Relaxed structures from a DFT study of the etch step (*C)2SiF2 + HF(g) + H2O(g) → (*C)SiF3 + *CH + H2O(g) (HF breaking the Si-C back bond, with H2O as the proton's relay; once the site has reacted with 1 HF) on 4H-SiC(0001), with one H on each top Si atom

They can include metastable forms, forms that only their symmetry keeps from distorting, and reference structures, such as a clean host or a free molecule. Many lattices were held, and may come from another functional. Learned potentials proposed many of the starting structures, and made any amorphous part.

A slab (48 C, 3 F, 27 H, 1 O and 48 Si atoms), relaxed in r2SCAN+rVV10 with the first 36 atoms held:
127
Lattice="10.6518 0 0 -5.3259 9.2248 0 0 0 27.5" pbc="T T F"
H 0 0 6
H 5.326 0 6
H 2.663 1.537 6
H 7.989 1.537 6
H 0 3.075 6
H 5.326 3.075 6
H -2.663 4.612 6
H 2.663 4.612 6
H 0 6.15 6
H 5.326 6.15 6
H -2.663 7.687 6
H 2.663 7.687 6
C 0 0 7.098
C 5.326 0 7.098
C 2.663 1.537 7.098
C 7.989 1.537 7.098
C 0 3.075 7.098
C 5.326 3.075 7.098
C -2.663 4.612 7.098
C 2.663 4.612 7.098
C 0 6.15 7.098
C 5.326 6.15 7.098
C -2.663 7.687 7.098
C 2.663 7.687 7.098
Si 3.551 0 7.729
Si 8.877 0 7.729
Si 0.888 1.537 7.729
Si 6.214 1.537 7.729
Si -1.775 3.075 7.729
Si 3.551 3.075 7.729
Si 0.888 4.612 7.729
Si 6.213 4.612 7.729
Si -1.775 6.15 7.729
Si 3.551 6.15 7.729
Si -4.438 7.687 7.729
Si 0.888 7.687 7.729
C 8.873 0.01 9.618
C 0.891 1.533 9.6
C 6.21 1.539 9.62
C -1.778 3.078 9.621
C 3.555 3.073 9.618
C 0.89 4.612 9.608
C 6.217 4.613 9.626
C -1.778 6.147 9.621
C 3.555 6.151 9.618
C 0.891 7.692 9.599
C 6.21 7.686 9.62
C -1.779 9.215 9.618
Si -0.002 0.005 10.238
Si 2.661 1.532 10.234
Si 0.006 3.066 10.223
Si 2.666 4.612 10.24
Si 0.007 6.159 10.222
Si 2.662 7.693 10.234
Si -0.002 9.22 10.237
Si 7.981 1.548 10.259
Si 5.33 3.077 10.259
Si 7.988 4.613 10.268
Si 5.33 6.148 10.26
Si -2.672 7.677 10.258
C -0.005 0.011 12.114
C 2.658 1.525 12.107
C 0.016 3.056 12.087
C 2.663 4.612 12.119
C 0.017 6.169 12.086
C 2.659 7.699 12.106
C -0.005 9.215 12.112
C 7.973 1.557 12.156
C 5.33 3.079 12.155
C -2.644 4.613 12.181
C 5.331 6.147 12.156
C -2.679 7.668 12.156
Si 4.427 1.521 12.734
Si 1.782 3.065 12.741
Si -0.817 4.612 12.688
Si 1.783 6.16 12.74
Si 4.428 7.704 12.737
Si 7.091 0.006 12.757
Si 9.757 1.546 12.761
Si 7.098 3.097 12.839
Si 4.426 4.613 12.781
Si 7.098 6.128 12.84
Si -0.896 7.68 12.756
Si -3.562 9.219 12.76
C -0.682 4.612 14.532
C 7.068 0.014 14.644
C 4.39 1.486 14.597
C 1.787 3.054 14.625
C 1.787 6.171 14.625
C -0.916 7.669 14.648
C 4.39 7.74 14.598
C -3.584 9.211 14.649
C 9.735 1.558 14.652
H -1.754 4.609 14.668
C 4.402 4.613 14.681
C 7.026 3.083 14.793
C 7.027 6.144 14.797
Si 2.64 1.513 15.249
Si 2.641 7.713 15.248
Si 10.618 0.013 15.267
Si 7.968 1.53 15.316
Si 5.19 3.001 15.287
Si 0.034 3.057 15.266
Si 2.624 4.612 15.264
Si 0.032 6.17 15.253
Si 5.187 6.226 15.295
Si -2.683 7.696 15.315
Si -0.031 9.214 15.252
Si 7.408 4.613 15.791
H 5.285 0.018 16.742
H 2.666 1.521 16.737
H 5.01 2.823 16.746
H 0.066 3.072 16.745
H 0.058 6.166 16.735
H 2.66 7.705 16.736
H 7.996 1.451 16.797
F -2 4.598 16.808
H 2.582 4.612 16.751
H 5.003 6.394 16.751
H -2.632 7.769 16.8
H 5.282 9.209 16.752
F 6.369 4.61 17.045
H 7.183 3.71 18.652
F 9.604 1.772 18.761
H 8.809 2.254 18.972
O 7.43 3.032 19.294
H 6.655 2.465 19.374

A slab (48 C, 3 F, 27 H, 1 O and 48 Si atoms), relaxed in r2SCAN+rVV10 with the first 36 atoms held:
127
Lattice="10.6518 0 0 -5.3259 9.2248 0 0 0 27.5" pbc="T T F"
H 0 0 6
H 5.326 0 6
H 2.663 1.537 6
H 7.989 1.537 6
H 0 3.075 6
H 5.326 3.075 6
H -2.663 4.612 6
H 2.663 4.612 6
H 0 6.15 6
H 5.326 6.15 6
H -2.663 7.687 6
H 2.663 7.687 6
C 0 0 7.098
C 5.326 0 7.098
C 2.663 1.537 7.098
C 7.989 1.537 7.098
C 0 3.075 7.098
C 5.326 3.075 7.098
C -2.663 4.612 7.098
C 2.663 4.612 7.098
C 0 6.15 7.098
C 5.326 6.15 7.098
C -2.663 7.687 7.098
C 2.663 7.687 7.098
Si 3.551 0 7.729
Si 8.877 0 7.729
Si 0.888 1.537 7.729
Si 6.214 1.537 7.729
Si -1.775 3.075 7.729
Si 3.551 3.075 7.729
Si 0.888 4.612 7.729
Si 6.213 4.612 7.729
Si -1.775 6.15 7.729
Si 3.551 6.15 7.729
Si -4.438 7.687 7.729
Si 0.888 7.687 7.729
C 8.872 0.011 9.615
C 0.89 1.538 9.6
C 6.21 1.538 9.621
C -1.778 3.079 9.626
C 3.558 3.074 9.615
C 0.889 4.616 9.606
C 6.219 4.612 9.63
C -1.782 6.14 9.629
C 3.559 6.152 9.612
C -4.439 7.688 9.615
C 0.887 7.689 9.602
C -1.78 9.213 9.615
Si -0.001 0.005 10.229
Si 2.664 1.533 10.229
Si 0.007 3.074 10.227
Si 2.666 4.615 10.231
Si 0 6.155 10.233
Si 2.663 7.69 10.227
Si -0.006 9.218 10.238
Si 7.981 1.549 10.256
Si 5.333 3.077 10.259
Si 7.984 4.605 10.29
Si 5.335 6.152 10.257
Si -2.67 7.673 10.264
C -0.002 0.012 12.098
C 2.662 1.531 12.096
C 0.018 3.071 12.094
C 2.664 4.617 12.101
C 0.005 6.164 12.101
C 5.339 6.155 12.142
C 2.663 7.694 12.094
C -0.008 9.216 12.113
C 7.979 1.55 12.162
C 5.33 3.081 12.162
C 7.997 4.593 12.231
C -2.676 7.663 12.157
Si -0.874 1.549 12.739
Si 4.425 1.524 12.736
Si 1.79 3.072 12.731
Si -0.825 4.614 12.737
Si 1.779 6.16 12.728
Si 4.434 7.705 12.729
Si -3.557 9.222 12.74
Si 1.765 9.216 12.738
Si 4.424 4.635 12.756
Si -0.898 7.683 12.777
Si 7.083 3.06 12.852
Si 7.095 6.13 12.882
C 1.757 0.007 14.603
C 7.083 0.006 14.609
C 4.403 1.519 14.601
C -0.855 1.568 14.623
C 1.805 3.076 14.607
C -0.694 4.622 14.607
C 4.382 4.675 14.635
C 1.778 6.18 14.597
C 4.406 7.746 14.592
H -1.777 4.591 14.731
C -0.908 7.694 14.675
C 7.044 6.146 14.811
C 7.004 3.127 14.904
Si 0.011 0.004 15.234
Si 2.641 1.522 15.23
Si 2.617 4.644 15.239
Si 2.652 7.7 15.228
Si 5.312 0.017 15.263
Si 8.103 1.4 15.294
Si 0.07 3.064 15.285
Si 5.09 3.105 15.273
Si 0.043 6.198 15.295
Si 5.233 6.23 15.293
Si -2.691 7.72 15.33
H 6.796 2.469 15.813
Si 7.621 4.706 16.081
H 5.343 0.063 16.747
H 8.13 1.181 16.748
H 2.644 1.523 16.717
H 4.875 2.987 16.725
H 2.594 4.641 16.726
H 4.987 6.381 16.742
H 2.653 7.7 16.715
H -5.324 9.223 16.722
H 0.207 3.007 16.754
H 0.235 6.21 16.76
H -2.726 8.032 16.775
F 8.541 3.537 16.861
F -2.083 5.81 16.862
F 6.409 4.667 17.15
H 7.382 2.62 18.363
O 6.638 2.012 18.461
H 5.944 2.559 18.843

A slab (48 C, 3 F, 27 H, 1 O and 48 Si atoms), relaxed in r2SCAN+rVV10 with the first 36 atoms held:
127
Lattice="10.6518 0 0 -5.3259 9.2248 0 0 0 27.5" pbc="T T F"
H 0 0 6
H 5.326 0 6
H 2.663 1.537 6
H 7.989 1.537 6
H 0 3.075 6
H 5.326 3.075 6
H -2.663 4.612 6
H 2.663 4.612 6
H 0 6.15 6
H 5.326 6.15 6
H -2.663 7.687 6
H 2.663 7.687 6
C 0 0 7.098
C 5.326 0 7.098
C 2.663 1.537 7.098
C 7.989 1.537 7.098
C 0 3.075 7.098
C 5.326 3.075 7.098
C -2.663 4.612 7.098
C 2.663 4.612 7.098
C 0 6.15 7.098
C 5.326 6.15 7.098
C -2.663 7.687 7.098
C 2.663 7.687 7.098
Si 3.551 0 7.729
Si 8.877 0 7.729
Si 0.888 1.537 7.729
Si 6.214 1.537 7.729
Si -1.775 3.075 7.729
Si 3.551 3.075 7.729
Si 0.888 4.612 7.729
Si 6.213 4.612 7.729
Si -1.775 6.15 7.729
Si 3.551 6.15 7.729
Si -4.438 7.687 7.729
Si 0.888 7.687 7.729
C 8.872 0.011 9.615
C 0.89 1.539 9.6
C 6.21 1.538 9.622
C -1.778 3.079 9.626
C 3.558 3.074 9.616
C 0.889 4.615 9.606
C 6.219 4.612 9.63
C -1.782 6.139 9.629
C 3.558 6.152 9.612
C -4.439 7.688 9.615
C 0.887 7.688 9.602
C -1.78 9.213 9.616
Si -0.001 0.006 10.229
Si 2.663 1.533 10.229
Si 0.006 3.074 10.227
Si 2.666 4.615 10.23
Si 0 6.155 10.233
Si 2.663 7.69 10.227
Si -0.006 9.217 10.238
Si 7.981 1.549 10.256
Si 5.333 3.077 10.259
Si 7.984 4.605 10.29
Si 5.335 6.152 10.256
Si -2.67 7.673 10.264
C -0.002 0.012 12.097
C 2.662 1.53 12.095
C 0.017 3.071 12.094
C 2.663 4.617 12.1
C 0.005 6.164 12.101
C 5.339 6.154 12.142
C 2.662 7.694 12.093
C -0.008 9.215 12.113
C 7.979 1.55 12.162
C 5.33 3.08 12.162
C 7.997 4.592 12.231
C -2.676 7.662 12.157
Si -0.875 1.549 12.739
Si 4.425 1.524 12.735
Si 1.79 3.072 12.73
Si -0.825 4.613 12.738
Si 1.779 6.161 12.727
Si 4.434 7.705 12.728
Si -3.557 9.222 12.74
Si 1.765 9.216 12.738
Si 4.424 4.635 12.755
Si -0.898 7.683 12.777
Si 7.083 3.06 12.852
Si 7.095 6.13 12.882
C 1.757 0.007 14.603
C 7.082 0.007 14.609
C 4.403 1.52 14.6
C -0.855 1.567 14.623
C 1.805 3.076 14.607
C -0.695 4.622 14.607
C 4.381 4.675 14.633
C 1.777 6.181 14.597
C 4.406 7.747 14.591
H -1.777 4.595 14.731
C -0.908 7.694 14.676
C 7.043 6.146 14.81
C 7.004 3.128 14.903
Si 0.011 0.004 15.234
Si 2.64 1.522 15.229
Si 2.617 4.645 15.238
Si 2.652 7.7 15.228
Si 5.311 0.017 15.263
Si 8.103 1.4 15.296
Si 0.069 3.064 15.286
Si 5.089 3.105 15.272
Si 0.043 6.199 15.295
Si 5.232 6.23 15.292
Si -2.691 7.719 15.331
H 6.794 2.466 15.809
Si 7.621 4.705 16.08
H 5.343 0.065 16.747
H 8.126 1.183 16.75
H 2.644 1.523 16.716
H 4.876 2.987 16.725
H 2.594 4.643 16.725
H 4.986 6.381 16.741
H 2.652 7.701 16.714
H -5.323 9.223 16.722
H 0.208 3.008 16.755
H 0.235 6.211 16.76
H -2.727 8.03 16.776
F 8.539 3.535 16.861
F -2.081 5.808 16.86
F 6.409 4.667 17.149
H 7.352 2.654 18.363
O 6.64 2.011 18.467
H 5.928 2.517 18.871

A slab (48 C, 3 F, 27 H, 1 O and 48 Si atoms), relaxed in r2SCAN+rVV10 with the first 36 atoms held:
127
Lattice="10.6518 0 0 -5.3259 9.2248 0 0 0 27.5" pbc="T T F"
H 0 0 6
H 5.326 0 6
H 2.663 1.537 6
H 7.989 1.537 6
H 0 3.075 6
H 5.326 3.075 6
H -2.663 4.612 6
H 2.663 4.612 6
H 0 6.15 6
H 5.326 6.15 6
H -2.663 7.687 6
H 2.663 7.687 6
C 0 0 7.098
C 5.326 0 7.098
C 2.663 1.537 7.098
C 7.989 1.537 7.098
C 0 3.075 7.098
C 5.326 3.075 7.098
C -2.663 4.612 7.098
C 2.663 4.612 7.098
C 0 6.15 7.098
C 5.326 6.15 7.098
C -2.663 7.687 7.098
C 2.663 7.687 7.098
Si 3.551 0 7.729
Si 8.877 0 7.729
Si 0.888 1.537 7.729
Si 6.214 1.537 7.729
Si -1.775 3.075 7.729
Si 3.551 3.075 7.729
Si 0.888 4.612 7.729
Si 6.213 4.612 7.729
Si -1.775 6.15 7.729
Si 3.551 6.15 7.729
Si -4.438 7.687 7.729
Si 0.888 7.687 7.729
C 8.876 0.002 9.604
C 0.886 1.539 9.604
C 6.208 1.537 9.611
C -1.779 3.082 9.622
C 3.548 3.075 9.606
C 0.89 4.617 9.611
C 6.217 4.613 9.627
C -1.778 6.147 9.627
C 3.565 6.15 9.624
C -4.437 7.686 9.624
C 0.89 7.689 9.606
C -1.783 9.213 9.623
Si -0.004 0.006 10.233
Si 2.66 1.536 10.232
Si 7.986 1.536 10.233
Si 0.003 3.076 10.232
Si 5.318 3.075 10.239
Si 2.668 4.614 10.239
Si 0.005 6.157 10.238
Si 2.665 7.689 10.232
Si -0.004 9.222 10.239
Si -2.666 4.618 10.275
Si 5.344 6.15 10.271
Si -2.671 7.672 10.271
C -0.007 0.012 12.104
C 2.658 1.536 12.102
C 7.985 1.53 12.103
C 0.008 3.075 12.102
C 5.31 3.075 12.111
C 2.669 4.617 12.116
C 0.009 6.164 12.11
C 2.667 7.691 12.103
C -0.007 9.221 12.115
C -2.658 4.604 12.202
C 5.353 6.151 12.189
C -2.677 7.665 12.188
Si 1.76 0.013 12.744
Si 4.425 1.533 12.743
Si -0.895 1.551 12.747
Si 7.077 3.04 12.749
Si 1.78 3.078 12.739
Si -0.845 4.617 12.746
Si 1.786 6.159 12.744
Si 4.434 7.708 12.744
Si 1.77 9.222 12.74
Si 4.436 4.613 12.774
Si -0.886 7.69 12.775
Si -3.533 6.119 12.894
C 7.081 0.001 14.617
C 1.736 0.055 14.603
C 4.399 1.526 14.625
C -0.907 1.572 14.637
C 6.997 2.952 14.608
C 1.783 3.092 14.617
C -0.731 4.642 14.604
C 1.804 6.178 14.629
C 4.409 7.75 14.605
C 4.431 4.632 14.662
C -0.901 7.702 14.664
H 7.489 3.864 14.908
H -1.767 4.681 14.903
C 7.059 6.221 15.127
Si -0.021 0.037 15.242
Si 2.639 1.564 15.242
Si 2.651 7.723 15.244
Si 5.322 0.02 15.263
Si 7.972 1.513 15.268
Si 5.26 3.05 15.262
Si 0.027 3.079 15.264
Si 2.648 4.624 15.257
Si 0.052 6.192 15.264
Si 5.169 6.231 15.343
Si -2.655 7.863 15.345
H 0 0.002 16.732
H 5.348 0.041 16.749
H 7.976 1.443 16.747
H 2.623 1.57 16.729
H 0.085 3.048 16.747
H 5.23 2.997 16.742
H 2.62 4.61 16.744
H 0.095 6.174 16.747
H 2.654 7.74 16.731
Si -3.106 5.379 16.766
H 4.774 6.342 16.763
H -2.553 8.266 16.762
F -2.303 4.01 16.87
F 6.297 5.024 17.679
F -2.225 6.299 17.698
H 6.306 3.089 18.829
O 6.672 2.231 19.068
H 7.623 2.381 19.082

A slab (48 C, 3 F, 27 H, 1 O and 48 Si atoms), relaxed in r2SCAN+rVV10 with the first 36 atoms held:
127
Lattice="10.6518 0 0 -5.3259 9.2248 0 0 0 27.5" pbc="T T F"
H 0 0 6
H 5.326 0 6
H 2.663 1.537 6
H 7.989 1.537 6
H 0 3.075 6
H 5.326 3.075 6
H -2.663 4.612 6
H 2.663 4.612 6
H 0 6.15 6
H 5.326 6.15 6
H -2.663 7.687 6
H 2.663 7.687 6
C 0 0 7.098
C 5.326 0 7.098
C 2.663 1.537 7.098
C 7.989 1.537 7.098
C 0 3.075 7.098
C 5.326 3.075 7.098
C -2.663 4.612 7.098
C 2.663 4.612 7.098
C 0 6.15 7.098
C 5.326 6.15 7.098
C -2.663 7.687 7.098
C 2.663 7.687 7.098
Si 3.551 0 7.729
Si 8.877 0 7.729
Si 0.888 1.537 7.729
Si 6.214 1.537 7.729
Si -1.775 3.075 7.729
Si 3.551 3.075 7.729
Si 0.888 4.612 7.729
Si 6.213 4.612 7.729
Si -1.775 6.15 7.729
Si 3.551 6.15 7.729
Si -4.438 7.687 7.729
Si 0.888 7.687 7.729
C 8.873 0.01 9.618
C 0.891 1.533 9.6
C 6.21 1.539 9.62
C -1.778 3.078 9.621
C 3.555 3.073 9.618
C 0.89 4.613 9.608
C 6.217 4.613 9.626
C -1.778 6.147 9.621
C 3.555 6.152 9.618
C 0.89 7.692 9.6
C 6.21 7.686 9.62
C -1.779 9.215 9.618
Si -0.001 0.005 10.237
Si 2.662 1.532 10.234
Si 0.007 3.066 10.223
Si 2.666 4.613 10.241
Si 0.006 6.159 10.223
Si 2.661 7.693 10.234
Si -0.002 9.22 10.238
Si 7.98 1.548 10.258
Si 5.33 3.077 10.26
Si 7.988 4.612 10.268
Si 5.33 6.148 10.259
Si -2.671 7.677 10.259
C -0.004 0.011 12.113
C 2.659 1.526 12.107
C 0.018 3.057 12.087
C 2.663 4.613 12.12
C 0.016 6.169 12.088
C 2.658 7.699 12.107
C -0.005 9.215 12.114
C 7.973 1.557 12.155
C 5.331 3.078 12.155
C -2.644 4.612 12.181
C 5.331 6.147 12.154
C -2.678 7.668 12.156
Si 4.428 1.521 12.738
Si 1.784 3.065 12.741
Si -0.818 4.613 12.688
Si 1.782 6.16 12.742
Si 4.428 7.704 12.734
Si 7.09 0.006 12.76
Si 9.757 1.545 12.756
Si 7.097 3.096 12.839
Si 4.427 4.613 12.781
Si 7.098 6.128 12.838
Si -0.895 7.68 12.76
Si -3.561 9.219 12.759
C -0.683 4.612 14.535
C 7.069 0.015 14.647
C 4.39 1.485 14.599
C 9.737 1.557 14.647
C 1.789 3.054 14.627
C 1.787 6.171 14.628
C 4.391 7.74 14.596
C -3.583 9.211 14.646
H -1.755 4.609 14.671
C 4.403 4.613 14.68
C -0.917 7.669 14.652
C 7.026 3.08 14.795
C 7.027 6.142 14.79
Si 2.641 7.714 15.25
Si 10.621 0.011 15.254
Si 2.642 1.511 15.253
Si 7.97 1.53 15.314
Si 5.186 2.999 15.297
Si 0.035 3.055 15.253
Si 2.626 4.613 15.265
Si 0.032 6.171 15.259
Si 5.188 6.225 15.292
Si -2.684 7.694 15.318
Si -0.031 9.215 15.269
Si 7.395 4.611 15.787
H 2.661 1.516 16.74
H 0.06 3.061 16.737
H 0.056 6.159 16.742
H 5.005 6.402 16.748
H 2.666 7.707 16.737
H 5.286 9.209 16.744
H 5.289 0.019 16.753
H 8.024 1.462 16.799
H 5.005 2.834 16.754
F -1.995 4.599 16.803
H 2.583 4.612 16.752
H -2.654 7.761 16.8
F 6.373 4.627 17.041
H -2.217 5.348 18.565
F -1.127 8.156 18.812
H -1.574 7.341 19.033
O -2.319 5.95 19.315
H -3.268 6.013 19.462

A slab (48 C, 3 F, 27 H, 1 O and 48 Si atoms), relaxed in r2SCAN+rVV10 with the first 36 atoms held:
127
Lattice="10.6518 0 0 -5.3259 9.2248 0 0 0 27.5" pbc="T T F"
H 0 0 6
H 5.326 0 6
H 2.663 1.537 6
H 7.989 1.537 6
H 0 3.075 6
H 5.326 3.075 6
H -2.663 4.612 6
H 2.663 4.612 6
H 0 6.15 6
H 5.326 6.15 6
H -2.663 7.687 6
H 2.663 7.687 6
C 0 0 7.098
C 5.326 0 7.098
C 2.663 1.537 7.098
C 7.989 1.537 7.098
C 0 3.075 7.098
C 5.326 3.075 7.098
C -2.663 4.612 7.098
C 2.663 4.612 7.098
C 0 6.15 7.098
C 5.326 6.15 7.098
C -2.663 7.687 7.098
C 2.663 7.687 7.098
Si 3.551 0 7.729
Si 8.877 0 7.729
Si 0.888 1.537 7.729
Si 6.214 1.537 7.729
Si -1.775 3.075 7.729
Si 3.551 3.075 7.729
Si 0.888 4.612 7.729
Si 6.213 4.612 7.729
Si -1.775 6.15 7.729
Si 3.551 6.15 7.729
Si -4.438 7.687 7.729
Si 0.888 7.687 7.729
C 8.873 0.01 9.618
C 0.89 1.533 9.6
C 6.21 1.539 9.62
C -1.778 3.078 9.621
C 3.555 3.073 9.618
C 0.89 4.612 9.608
C 6.217 4.612 9.626
C -1.778 6.147 9.621
C 3.555 6.151 9.618
C 0.891 7.692 9.599
C 6.21 7.686 9.62
C -1.78 9.214 9.618
Si -0.002 0.005 10.238
Si 2.661 1.531 10.234
Si 0.006 3.066 10.223
Si 2.665 4.612 10.241
Si 0.007 6.159 10.223
Si 2.662 7.693 10.234
Si -0.002 9.22 10.237
Si 7.981 1.548 10.258
Si 5.33 3.077 10.259
Si 7.987 4.612 10.268
Si 5.33 6.148 10.26
Si -2.672 7.676 10.259
C -0.005 0.011 12.114
C 2.658 1.525 12.107
C 0.017 3.056 12.087
C 2.663 4.612 12.119
C 0.017 6.169 12.087
C 2.659 7.698 12.106
C -0.005 9.214 12.112
C 7.973 1.557 12.156
C 5.33 3.078 12.154
C -2.644 4.612 12.181
C 5.331 6.146 12.156
C -2.679 7.668 12.157
Si 4.427 1.521 12.734
Si 1.782 3.064 12.742
Si -0.817 4.612 12.688
Si 1.782 6.16 12.741
Si 4.428 7.704 12.736
Si 7.091 0.005 12.757
Si 9.757 1.546 12.761
Si 7.098 3.097 12.839
Si 4.426 4.612 12.781
Si 7.098 6.128 12.841
Si -0.896 7.679 12.756
Si -3.562 9.219 12.761
C -0.682 4.612 14.533
C 7.068 0.013 14.643
C 4.39 1.485 14.597
C 1.788 3.054 14.625
C 1.787 6.17 14.627
C -0.916 7.668 14.648
C 4.39 7.74 14.598
C -3.584 9.211 14.649
C 9.735 1.558 14.653
H -1.754 4.609 14.669
C 4.402 4.612 14.68
C 7.026 3.082 14.792
C 7.027 6.143 14.798
Si 2.641 7.713 15.248
Si 10.618 0.012 15.268
Si 2.64 1.512 15.25
Si 7.967 1.529 15.316
Si 5.189 3 15.287
Si 0.034 3.057 15.266
Si 2.625 4.611 15.265
Si 0.032 6.169 15.255
Si 5.187 6.226 15.294
Si -2.683 7.696 15.316
Si -0.031 9.213 15.251
Si 7.407 4.611 15.792
H 5.287 0.017 16.741
H 2.666 1.521 16.738
H 5.008 2.823 16.746
H 0.067 3.074 16.744
H 0.057 6.165 16.738
H 2.661 7.707 16.736
H 7.991 1.449 16.797
F -2.001 4.595 16.807
H 2.586 4.61 16.752
H 5.003 6.394 16.751
H -2.632 7.768 16.801
H 5.282 9.206 16.753
F 6.367 4.609 17.045
H 7.093 3.633 18.628
F 9.606 1.775 18.728
H 8.798 2.236 18.934
O 7.389 2.966 19.261
H 6.641 2.373 19.38

A slab (48 C, 3 F, 27 H, 1 O and 48 Si atoms), relaxed in r2SCAN+rVV10 with the first 36 atoms held:
127
Lattice="10.6518 0 0 -5.3259 9.2248 0 0 0 27.5" pbc="T T F"
H 0 0 6
H 5.326 0 6
H 2.663 1.537 6
H 7.989 1.537 6
H 0 3.075 6
H 5.326 3.075 6
H -2.663 4.612 6
H 2.663 4.612 6
H 0 6.15 6
H 5.326 6.15 6
H -2.663 7.687 6
H 2.663 7.687 6
C 0 0 7.098
C 5.326 0 7.098
C 2.663 1.537 7.098
C 7.989 1.537 7.098
C 0 3.075 7.098
C 5.326 3.075 7.098
C -2.663 4.612 7.098
C 2.663 4.612 7.098
C 0 6.15 7.098
C 5.326 6.15 7.098
C -2.663 7.687 7.098
C 2.663 7.687 7.098
Si 3.551 0 7.729
Si 8.877 0 7.729
Si 0.888 1.537 7.729
Si 6.214 1.537 7.729
Si -1.775 3.075 7.729
Si 3.551 3.075 7.729
Si 0.888 4.612 7.729
Si 6.213 4.612 7.729
Si -1.775 6.15 7.729
Si 3.551 6.15 7.729
Si -4.438 7.687 7.729
Si 0.888 7.687 7.729
C 8.873 0.01 9.618
C 0.891 1.533 9.599
C 6.21 1.539 9.62
C -1.778 3.078 9.621
C 3.555 3.073 9.618
C 0.89 4.612 9.608
C 6.217 4.612 9.626
C -1.778 6.146 9.621
C 3.555 6.152 9.618
C 0.89 7.692 9.599
C 6.21 7.685 9.62
C -1.779 9.215 9.617
Si -0.002 0.005 10.238
Si 2.661 1.532 10.233
Si 0.006 3.066 10.223
Si 2.666 4.612 10.24
Si 0.006 6.159 10.223
Si 2.661 7.693 10.234
Si -0.002 9.22 10.237
Si 7.981 1.548 10.259
Si 5.33 3.077 10.26
Si 7.987 4.612 10.269
Si 5.33 6.148 10.26
Si -2.671 7.677 10.258
C -0.005 0.01 12.113
C 2.659 1.526 12.106
C 0.016 3.056 12.087
C 2.663 4.613 12.119
C 0.017 6.168 12.087
C 2.658 7.7 12.106
C -0.004 9.215 12.113
C 7.973 1.557 12.156
C 5.331 3.079 12.155
C -2.645 4.613 12.182
C 5.33 6.146 12.154
C -2.679 7.668 12.155
Si 4.428 1.521 12.735
Si 1.783 3.064 12.74
Si -0.819 4.612 12.688
Si 1.783 6.161 12.74
Si 4.428 7.704 12.735
Si 7.091 0.007 12.76
Si 9.757 1.545 12.76
Si 7.098 3.097 12.842
Si 4.426 4.612 12.782
Si 7.097 6.129 12.84
Si -0.896 7.68 12.756
Si -3.561 9.219 12.758
C -0.683 4.612 14.533
C 7.069 0.016 14.648
C 4.391 1.486 14.596
C 1.789 3.053 14.625
C 1.788 6.172 14.626
C -0.916 7.668 14.648
C 4.389 7.74 14.594
C -3.583 9.211 14.644
C 9.737 1.556 14.651
H -1.754 4.606 14.675
C 4.401 4.613 14.681
C 7.028 3.083 14.797
C 7.025 6.146 14.794
Si 2.641 1.51 15.25
Si 0.033 6.17 15.248
Si 2.643 7.715 15.25
Si 10.621 0.008 15.266
Si 7.972 1.532 15.321
Si 5.187 3 15.297
Si 0.035 3.054 15.254
Si 2.625 4.612 15.263
Si 5.185 6.227 15.296
Si -2.685 7.697 15.313
Si -0.032 9.215 15.255
Si 7.387 4.617 15.795
H 5.281 0.014 16.742
H 2.664 1.513 16.737
H 0.063 3.075 16.736
H 0.061 6.162 16.734
H 2.663 7.707 16.738
H 5.289 9.195 16.748
H 8.019 1.461 16.806
H 4.998 2.824 16.751
F -2 4.64 16.805
H 2.573 4.612 16.751
H 5.001 6.4 16.752
H -2.638 7.773 16.798
F 6.358 4.609 17.033
H -1.428 4.184 18.563
F -0.51 1.334 18.787
H -0.726 2.231 19.036
O -1.094 3.756 19.363
H -0.338 4.283 19.642
